Computed values

| Formula | Symmetry | Case | measured | Theory | Remark | Result |
|---|---|---|---|---|---|---|
| NiFe₇N₂ | P4/mmm, No. 123 | - | - | r2SCAN | - | D(E) averaged from about 0.4 eV below to about 0.4 eV above EF 0.670 states/eV per atom; electron spin polarization in an energy window around EF -73.65 %; largest atomic spin magnetic moment 3.079 μB |
| CdZn₅S₆ | P3m1, No. 156 | V_Zn⁰ (site 2 of 5), 36 atoms per supercell, pure elements as reference | - | LDA | doubtful: it includes the strain energy of another functional's geometry | formation energy E_f 4.0 eV |
| GeBiSbTe₄ | R3m, No. 160 | - | - | rev-vdW-DF2 | - | a 4.328 Å; unit-cell parameter c 41.33 Å; theoretical density 6.788 g cm⁻³; mean distance to the closest neighbouring atom 3.006 Å; mean separation ⟨d⟩ between bismuth and its 6 closest neighbors 3.174 Å |
| Fe | - | thin (111)-oriented layer, roughly 7 angstroms thick | - | PBEsol | - | net magnetic moment μ 2.3 Bohr magnetons per atom |
| Fe₂CoAu(110) | Pmmm, No. 47 | d_slab = 4.3 Å | - | PBEsol | - | computed bandgap energy 0.0 eV |
| Ge₂Si₃ | P1̄, No. 2 | Sb_Ge (next to 2 Ge and 2 Si), 1 out of 16 | - | GFN1-xTB (tight binding) | - | computed widest gap in the density of states around EF 0.286 eV; computed energy of the lowest unoccupied state relative to the highest occupied state 0.000 eV |
| Ge₄SeS₃ | Cm, No. 8 | C_Ge (site 1 of 3), 1 out of 16 | - | PBE | - | mean distance between the dopant and its 6 nearest neighbours 2.709 Å; change in cell volume per atom 10.54 % |
| wurtzite ZnSe(101̄0) | - | d_slab = 6.9 Å | bulk ZnSe (wurtzite, P63mc): band gap 2.8 eV (0 K, direct) | LDA | - | computed bandgap energy 1.9 eV |
| InGaSb₂(100) | Pmn2₁, No. 31 | d_slab = 6.7 Å | - | PET-OMat-S (machine-learned potential) | - | surface energy σ 0.3 J m⁻² |
| tetragonal Fe₂As(100) | - | d_slab = 9.2 Å | - | PBE | - | net magnetic moment μ 1.4 Bohr magnetons per atom |
| GeSb₂Se₄ | R3m, No. 160 | 2D form, layer number N = 1 | - | HSE06 | doubtful | computed direct band gap 0.623 eV |
| Al2NP | P3m1 | Si substituting for P, 1 in 9 | - | HSE06 | doubtful | total spin magnetic moment of the cell 0.250 μB; largest atomic spin magnetic moment 0.046 μB |
| MnCoNi₆ | P4/mmm, No. 123 | Nᵢ⁰, 32 atoms per supercell, pure elements as reference | - | PBEsol | - | formation energy E_f 0.3 eV |
| K₂MnV₂O₇ | P4̄2₁m, No. 113 | Zr_V, 1 out of 4 | - | LDA | doubtful | computed widest gap in the density of states around EF 0.360 eV |
| BiSbTe₃ | P2/m, No. 10 | 2D form, layer number N = 1 | - | PBE+D3(BJ) | - | ionization potential 5.1 eV |
| InAlGa₂O₆ | R3, No. 146 | - | - | SCAN | doubtful: it includes the strain energy of another functional's geometry | heat of formation -2.3 eV/atom |